We ran HISS + one-dimensional multiphonon theory with HSE06 coupling on a defect pair of a sulfur substitutional on carbon and a silicon-site vacancy in 4H-SiC (P6_3mc) (hexagonal C site plus cubic (k) Si site, M(q = -1) = 1 μ_B, M(q = -2) = 0 μ_B) (remark: such values missed their lab check badly, and real capture can be far faster) and found that its electron-capture cross section of the -1 charge state at 300 K, direct multiphonon process is 4.2e-19 cm².
When a defect pair of a nitrogen substitutional on oxygen and an oxygen-site vacancy in β-Ga2O3 (3-fold Ga-coordinated O site (mean distance 1.91 Å) and 4-fold Ga-coordinated O site (mean distance 2.01 Å), total magnetic moment 1 μB for q = 0 and 0 μB for q = -1, metastable configuration for q = -1) is calculated with HSE06 + one-dimensional multiphonon theory (remark: one charge is never the lowest (negative U); the host also self-traps holes; other routes probably dominate; such values missed their lab check badly, and real capture can be far faster), the hole capture cross-section σp at 300 K via direct multiphonon emission, defect charge q = -1 before capture is 1.7e-22 cm², the hole capture cross-section σp at 150 K via direct multiphonon emission, defect charge q = -1 before capture is 7.3e-24 cm², the hole capture cross-section σp at 450 K via direct multiphonon emission, defect charge q = -1 before capture is 3.8e-21 cm², the nonradiative hole capture coefficient at 300 K, direct multiphonon emission, for a centre initially in charge state -1 is 1e-15 cm³/s and the Ea of the hole-capture cross-section σp(T) around 300 K (initial charge state q = -1) is 0.17 eV.